At the RPBE//rev-vdW-DF2 level, the elementary step CH2NH* → CH2N* + H* at the Al/Ru-terminated (110) surface of RuAl (remark: not checked against measurements) shows a reaction energy at infinite separation of the adsorbed species of -0.52 eV.